We ran PBEsol on a 2D sheet of AsP (space group C2/m) (5 layers thick) and found that its average DOS within approximately ±0.2 eV of the Fermi level is 0.121 states/eV per atom. We ran r²SCAN on a (100)-oriented surface of BaNd₂CoO₅ (space group Immm) (slab thickness = 3.7 Å) and found that its electron affinity χ is 1.60 eV.